Compound	System	Method	Remark	Result
an isolated pair of neutral Li and Si atoms	lowest electronic state found, head-on collision, by centre-of-mass energy	scalar-relativistic LDA	not checked against measurements	turning-point distance for a collision energy of 1 eV 1.585 angstrom; turning-point distance for a collision energy of 3 eV 1.441 angstrom; turning-point distance for a collision energy of 10 eV 1.119 angstrom; turning-point distance for a collision energy of 30 eV 0.827 angstrom; turning-point distance for a collision energy of 100 eV 0.579 angstrom; turning-point distance for a collision energy of 300 eV 0.3844 angstrom
an isolated pair of neutral Cl and W atoms	lowest electronic state found, head-on collision, by centre-of-mass energy	scalar-relativistic PBE0	not checked against measurements; lacks spin-orbit coupling, which matters here	turning-point distance for a collision energy of 1 eV 1.732 angstrom; turning-point distance for a collision energy of 3 eV 1.668 angstrom; turning-point distance for a collision energy of 10 eV 1.524 angstrom; turning-point distance for a collision energy of 30 eV 1.324 angstrom; turning-point distance for a collision energy of 100 eV 1.062 angstrom
pair of neutral As and Kr atoms in vacuum	lowest state identified, atoms colliding head-on, vs. initial relative kinetic energy	scalar-relativistic MP2	not checked against measurements	turning-point distance for a collision energy of 1000 eV 0.613 angstrom
an isolated pair of neutral B and Fe atoms	lowest electronic state found, head-on collision, by centre-of-mass energy	scalar-relativistic MP2	not checked against measurements; far from CCSD(T), as second order isn't enough	turning-point distance for a collision energy of 1 eV 1.237 angstrom; turning-point distance for a collision energy of 3 eV 1.199 angstrom; turning-point distance for a collision energy of 10 eV 1.031 angstrom
pair of neutral O and Ag atoms in vacuum	lowest state identified, atoms colliding head-on, vs. initial relative kinetic energy	scalar-relativistic CCSD(T)	not checked against measurements	turning-point distance for a collision energy of 1 eV 1.546 angstrom; turning-point distance for a collision energy of 3 eV 1.460 angstrom; turning-point distance for a collision energy of 10 eV 1.298 angstrom; turning-point distance for a collision energy of 30 eV 1.103 angstrom; turning-point distance for a collision energy of 100 eV 0.862 angstrom; turning-point distance for a collision energy of 300 eV 0.655 angstrom
pair of neutral Li and Ne atoms in vacuum	lowest state identified, atoms colliding head-on, vs. initial relative kinetic energy	scalar-relativistic Hartree-Fock	not checked against measurements	turning-point distance for a collision energy of 1000 eV 0.1731 angstrom; turning-point distance for a collision energy of 3000 eV 0.0871 angstrom
pair of neutral Pd and Hf atoms in vacuum	lowest state identified, atoms colliding head-on, vs. initial relative kinetic energy	scalar-relativistic PBE0	not checked against measurements	turning-point distance for a collision energy of 300 eV 0.943 angstrom; turning-point distance for a collision energy of 1000 eV 0.717 angstrom; turning-point distance for a collision energy of 3000 eV 0.529 angstrom
pair of neutral Kr and Pt atoms in vacuum	lowest state identified, atoms colliding head-on, vs. initial relative kinetic energy	scalar-relativistic LDA	not checked against measurements; lacks spin-orbit coupling, which matters here	turning-point distance for a collision energy of 1 eV 1.914 angstrom; turning-point distance for a collision energy of 3 eV 1.813 angstrom; turning-point distance for a collision energy of 10 eV 1.635 angstrom; turning-point distance for a collision energy of 30 eV 1.427 angstrom; turning-point distance for a collision energy of 100 eV 1.172 angstrom
an isolated pair of neutral Li and Ca atoms	lowest electronic state found, head-on collision, by centre-of-mass energy	scalar-relativistic ωB97M-V	not checked against measurements	turning-point distance for a collision energy of 1 eV 2.320 angstrom; turning-point distance for a collision energy of 3 eV 1.780 angstrom; turning-point distance for a collision energy of 10 eV 1.267 angstrom; turning-point distance for a collision energy of 30 eV 0.959 angstrom; turning-point distance for a collision energy of 100 eV 0.643 angstrom; turning-point distance for a collision energy of 300 eV 0.4195 angstrom
pair of neutral Ag and Hg atoms in vacuum	lowest state identified, atoms colliding head-on, vs. initial relative kinetic energy	scalar-relativistic PBE0	not checked against measurements	turning-point distance for a collision energy of 1000 eV 0.754 angstrom; turning-point distance for a collision energy of 3000 eV 0.555 angstrom
an isolated pair of neutral Te and Hg atoms	lowest electronic state found, head-on collision, by centre-of-mass energy	scalar-relativistic Hartree-Fock	not checked against measurements	turning-point distance for a collision energy of 1000 eV 0.779 angstrom; turning-point distance for a collision energy of 3000 eV 0.571 angstrom
pair of neutral Ar and Ag atoms in vacuum	lowest state identified, atoms colliding head-on, vs. initial relative kinetic energy	scalar-relativistic CCSD(T)	not checked against measurements	turning-point distance for a collision energy of 1000 eV 0.578 angstrom; turning-point distance for a collision energy of 3000 eV 0.3925 angstrom
pair of neutral Nb and Tc atoms in vacuum	lowest state identified, atoms colliding head-on, vs. initial relative kinetic energy	scalar-relativistic LDA	not checked against measurements	turning-point distance for a collision energy of 1000 eV 0.669 angstrom; turning-point distance for a collision energy of 3000 eV 0.4748 angstrom
an isolated pair of neutral Ne and Sr atoms	lowest electronic state found, head-on collision, by centre-of-mass energy	scalar-relativistic ωB97M-V	not checked against measurements	turning-point distance for a collision energy of 1 eV 2.117 angstrom; turning-point distance for a collision energy of 3 eV 1.819 angstrom; turning-point distance for a collision energy of 10 eV 1.513 angstrom; turning-point distance for a collision energy of 30 eV 1.223 angstrom; turning-point distance for a collision energy of 100 eV 0.911 angstrom; turning-point distance for a collision energy of 300 eV 0.684 angstrom
an isolated pair of neutral Ni and Hg atoms	lowest electronic state found, head-on collision, by centre-of-mass energy	scalar-relativistic PBE0	not checked against measurements	turning-point distance for a collision energy of 1000 eV 0.661 angstrom; turning-point distance for a collision energy of 3000 eV 0.4856 angstrom
pair of neutral B and Hf atoms in vacuum	lowest state identified, atoms colliding head-on, vs. initial relative kinetic energy	scalar-relativistic ωB97M-V	not checked against measurements	turning-point distance for a collision energy of 1000 eV 0.4119 angstrom; turning-point distance for a collision energy of 3000 eV 0.2686 angstrom